Simulation summary

At the ωB97X-D3(BJ) level, the gas-phase adduct of GaF<sub>3</sub> with SiHCl<sub>3</sub> preceding the silylation step that forms Ga(SiCl<sub>3</sub>)F<sub>2</sub> and HF (singlet state) shows a S − S(separated reactants) at 298 K and 1 bar of -141.4 J/(mol K), an additional inter-reactant Ga–Cl bond distance of 2.47 Å, a Mayer bond order (MBO) of the additional Ga–Cl bond linking the reactants of 0.35 and a Σq_Hirshfeld (atoms of reactant 1) of -0.26 e.
According to ωB97X-D3(BJ), the reactant complex of the gas-phase oxidative addition Pt(CH3)2(CO) + H2O → PtH(CH3)2(OH)(CO) (singlet) has a S − S(separated reactants) at 298 K and 1 bar of -132.3 J/(mol K) and a Σq_Hirshfeld (atoms of reactant 1) of -0.17 e.
At the ωB97X-D3(BJ) level, the gas-phase complex formed between WOF<sub>4</sub> and HCOOH prior to the addition step that gives W(HCOO)(OH)F<sub>4</sub> (singlet state) shows a S − S(separated reactants) at 298 K and 1 bar of -167.7 J/(mol K), an additional inter-reactant F–H bond distance of 1.41 Å, a Mayer bond order (MBO) of the additional F–H bond linking the reactants of 0.21 and a Σq_Hirshfeld (atoms of reactant 1) of -0.19 e.
According to ωB97X-D3(BJ), the product complex of the gas-phase ligand exchange RhF6 + SiH3N(CH3)2 → Rh(N(CH3)2)F5 + SiH3F (quartet state) has a S − S(separated reactants) at 298 K and 1 bar of -124.0 J/(mol K), a Σq_Hirshfeld (atoms of reactant 1) of -0.51 e and a spin density summed over the first reactant's atoms of 2.03.